an isolated pair of neutral Ar and Zr atoms, lowest electronic state found, classical scattering by the repulsive part of the potential, by centre-of-mass energy | scalar-relativistic Hartree-Fock (remark: not checked against measurements) | diffusion cross section at 100 eV 4.39 Å² | diffusion cross section at 300 eV 2.55 Å² | diffusion cross section at 1000 eV 1.24 Å² | diffusion cross section at 3000 eV 0.592 Å²
two-atom system of uncharged W and Pb in free space, collision treated classically, repulsive wall only, lowest state found, as a function of relative translational energy | scalar-relativistic MP2 (remark: not checked against measurements; less sure, as one determinant describes the pair poorly) | diffusion cross section at 100 eV 5.97 Å² | diffusion cross section at 300 eV 3.91 Å²
two-atom system of uncharged Ta and Bi in free space, collision treated classically, repulsive wall only, lowest state found, as a function of relative translational energy | scalar-relativistic CCSD(T) (remark: not checked against measurements) | diffusion cross section at 100 eV 6.09 Å² | diffusion cross section at 300 eV 3.96 Å²
two-atom system of uncharged Y and Cs in free space, collision treated classically, repulsive wall only, lowest state found, as a function of relative translational energy | scalar-relativistic MP2 (remark: not checked against measurements; less sure, as one determinant describes the pair poorly) | diffusion cross section at 100 eV 6.09 Å² | diffusion cross section at 300 eV 3.67 Å² | diffusion cross section at 1000 eV 1.93 Å² | diffusion cross section at 3000 eV 1.03 Å²
two-atom system of uncharged Ge and Ru in free space, collision treated classically, repulsive wall only, lowest state found, as a function of relative translational energy | scalar-relativistic CCSD(T) (remark: not checked against measurements) | diffusion cross section at 100 eV 4.31 Å²
an isolated pair of neutral Ru and La atoms, lowest electronic state found, classical scattering by the repulsive part of the potential, by centre-of-mass energy | scalar-relativistic ωB97M-V (remark: not checked against measurements) | diffusion cross section at 100 eV 4.94 Å² | diffusion cross section at 300 eV 3.40 Å² | diffusion cross section at 1000 eV 1.97 Å² | diffusion cross section at 3000 eV 1.08 Å²
two-atom system of uncharged Zr and Rh in free space, collision treated classically, repulsive wall only, lowest state found, as a function of relative translational energy | scalar-relativistic r²SCAN (remark: not checked against measurements) | diffusion cross section at 100 eV 4.42 Å² | diffusion cross section at 300 eV 2.98 Å² | diffusion cross section at 1000 eV 1.75 Å² | diffusion cross section at 3000 eV 0.928 Å²
two-atom system of uncharged Cd and La in free space, collision treated classically, repulsive wall only, lowest state found, as a function of relative translational energy | scalar-relativistic Hartree-Fock (remark: not checked against measurements) | diffusion cross section at 100 eV 5.75 Å² | diffusion cross section at 300 eV 3.63 Å² | diffusion cross section at 1000 eV 2.08 Å² | diffusion cross section at 3000 eV 1.12 Å²
an isolated pair of neutral Cl and Cd atoms, lowest electronic state found, classical scattering by the repulsive part of the potential, by centre-of-mass energy | scalar-relativistic ωB97M-V (remark: not checked against measurements; the basis may hold a barely bound electron too tightly) | diffusion cross section at 3000 eV 0.636 Å²
two-atom system of uncharged Mg and Ru in free space, collision treated classically, repulsive wall only, lowest state found, as a function of relative translational energy | scalar-relativistic PBE0 (remark: not checked against measurements) | diffusion cross section at 100 eV 3.52 Å² | diffusion cross section at 300 eV 2.09 Å² | diffusion cross section at 1000 eV 1.02 Å² | diffusion cross section at 3000 eV 0.487 Å²
two-atom system of uncharged Ar and Ba in free space, collision treated classically, repulsive wall only, lowest state found, as a function of relative translational energy | scalar-relativistic CCSD(T) (remark: not checked against measurements) | diffusion cross section at 100 eV 5.24 Å² | diffusion cross section at 300 eV 3.02 Å² | diffusion cross section at 1000 eV 1.45 Å² | diffusion cross section at 3000 eV 0.705 Å²
an isolated pair of neutral Al and La atoms, lowest electronic state found, classical scattering by the repulsive part of the potential, by centre-of-mass energy | scalar-relativistic CCSD(T) (remark: not checked against measurements) | diffusion cross section at 100 eV 4.55 Å² | diffusion cross section at 300 eV 2.51 Å² | diffusion cross section at 1000 eV 1.23 Å²
two-atom system of uncharged Na and Cu in free space, collision treated classically, repulsive wall only, lowest state found, as a function of relative translational energy | scalar-relativistic PBE0 (remark: not checked against measurements) | diffusion cross section at 100 eV 2.72 Å² | diffusion cross section at 300 eV 1.59 Å² | diffusion cross section at 1000 eV 0.750 Å² | diffusion cross section at 3000 eV 0.345 Å²
an isolated pair of neutral N and Mg atoms, lowest electronic state found, classical scattering by the repulsive part of the potential, by centre-of-mass energy | scalar-relativistic ωB97M-V (remark: not checked against measurements) | diffusion cross section at 100 eV 1.75 Å² | diffusion cross section at 300 eV 0.879 Å² | diffusion cross section at 1000 eV 0.373 Å² | diffusion cross section at 3000 eV 0.135 Å²
two-atom system of uncharged Al and Xe in free space, collision treated classically, repulsive wall only, lowest state found, as a function of relative translational energy | scalar-relativistic r²SCAN (remark: not checked against measurements) | diffusion cross section at 100 eV 4.49 Å² | diffusion cross section at 300 eV 2.49 Å² | diffusion cross section at 1000 eV 1.24 Å² | diffusion cross section at 3000 eV 0.582 Å²
two-atom system of uncharged Sb and Pb in free space, collision treated classically, repulsive wall only, lowest state found, as a function of relative translational energy | scalar-relativistic LDA (remark: not checked against measurements) | diffusion cross section at 100 eV 5.90 Å² | diffusion cross section at 300 eV 3.94 Å² | diffusion cross section at 1000 eV 2.31 Å² | diffusion cross section at 3000 eV 1.29 Å²